First-principles data

formula, symmetry, method, result
TiSnO4, Cmmm, r2SCAN, average atomic basin volume of titanium from Bader analysis 7.0 Å^3; average atomic basin volume of tin from Bader analysis 9.7 Å^3; average atomic basin volume of oxygen from Bader analysis 12.7 Å^3
C10H6Cl2O2, P212121, r2SCAN+rVV10, V/N 10.7 Å³ per atom